Calculated properties

* ordered Sc0.5Ga0.5N [P3m1, no. 156], at the lattice parameters of ScInN2: GGA-PBEsol avg. NN distance rNN 2.071 Å, average Ga-site bond length (4 nearest neighbors) 2.101 Å
* TiFeBiPbO6 [Imm2, no. 44], +3% (001) biaxial strain, out-of-plane dimension fixed: r²SCAN avg. NN distance rNN 1.996 Å, smallest first-neighbour distance of bismuth 2.278 Å, largest Bi–ligand distance in the first coordination shell 2.278 Å